First-principles data

DFT-r2SCAN predicts that KCrP₂S₇ [C2] has a second-order elastic constant C44 of 4.8 GPa, a second-order elastic constant C55 of 6.1 GPa, a second-order elastic constant C66 of 20.9 GPa, a second-order elastic constant C15 of 3.2 GPa, a second-order elastic constant C25 of -2.1 GPa and a second-order elastic constant C35 of 0.0 GPa. r2SCAN+U gives VH2P3O10 [P21/c] a second-order elastic constant C46 of -5.8 GPa.